{"compound": "Hf2Ti2BiSb", "space_group": "#107", "method": "r²SCAN-L", "density of states N(E) averaged over approximately EF ± 0.4 eV [states/eV per atom]": 0.690}
{"compound": "CaCO3", "space_group": "#2", "system": "C_{i}⁰ center, cell size N_atoms = 30", "method": "DD-r²SCANH", "calculated largest energy gap near the Fermi level [eV]": 5.792, "calculated E_LUMO − E_HOMO [eV]": 5.792}
{"compound": "Cd2HgSSe2", "space_group": "#36", "system": "(100) facet, 12.8 Å slab", "method": "DFT-r2SCAN", "electron affinity [eV]": 4.5}
{"compound": "SrAg5Se4", "space_group": "#71", "system": "(100) facet, 4.2 Å slab", "method": "DFT-HSE06", "calculated band-gap energy [eV]": 0.0}
{"compound": "MnCo4Ni4", "space_group": "#139", "system": "(100) facet, 3.7 Å slab", "method": "DFT-HSE06", "remark": "doubtful: it includes the strain energy of another functional's geometry", "surface formation energy [J/m²]": 2.0}
{"compound": "Hg2Zn3S4Se", "space_group": "#119", "method": "HISS+SOC", "effective mass of electrons [m₀]": 0.16}
{"compound": "Ag2TeS2Se", "space_group": "#9", "system": "Bi_{Te} center, 1/8 substitution", "method": "DFT-HSE06", "remark": "doubtful: the cell isn't fully relaxed", "substitution energy [eV]": 0.4}
{"compound": "TiMnPtAl", "space_group": "#216", "system": "(110) facet, 8.5 Å slab", "method": "r²SCAN+rVV10", "remark": "doubtful", "total magnetic moment per atom [Bohr magnetons per atom]": 0.5}